Calculated properties

Crystal; Symmetry; System; Functional; Remark; Result
cubic Rh4CuCoO8; F-43m; -; CHGNet 0.3.0 (machine-learned potential); -; "modulus of rigidity (Hill average) 28.38 GPa; Young's modulus (Voigt–Reuss–Hill average) 78.94 GPa; frequency of the highest optical mode at Γ in the computed cell 442.5 cm-1; mixing energy relative to CuRh2O4 and CoRh2O4 in the Fd-3m structure -3.665 meV per atom; Poisson's ratio (Voigt–Reuss–Hill average) 0.391; longitudinal wave velocity of the polycrystalline aggregate 4.802 km s⁻¹"
monoclinic Al3YO6; C2/m; Vac_Al⁰ defect (5-fold site), 30-atom cell; DFT (PBE); -; "mean radial shift ⟨Δr⟩ of the defect's first neighbours (negative if inward) 0.126 Å; maximum host-atom displacement 0.497 Å"
CaF2; Fm-3m; neutral O interstitial, 48-atom cell; DFT (PBEsol); -; maximum host-atom displacement 0.114 Å
SiGeC2; -; isolated sheet; DFT-LDA; -; theoretical E_gap 2.3 eV
CuTi; -; slab model of the (100) surface, about 8 Å thick, with Al for the outermost Cu; vdW-DF-cx; -; theoretical E_gap 0.0 eV
monoclinic ZrHfO4; Pc; Vac_O⁰ defect (site 2 of 4), 24-atom cell; DFT-LDA; -; "mean radial shift ⟨Δr⟩ of the defect's first neighbours (negative if inward) 0.003 Å; maximum host-atom displacement 0.053 Å"
rhombohedral Zn4CdMgO6; R3; Cu_i⁰ defect, 24-atom cell, from the pure elements; DFT (PBE); doubtful: it includes the strain energy of another functional's geometry; ΔEf 4.2 eV
ZrTiTe4; P2/m; -; DFT-LDA; doubtful: it includes the strain energy of another functional's geometry; formation enthalpy -0.8 eV atom⁻¹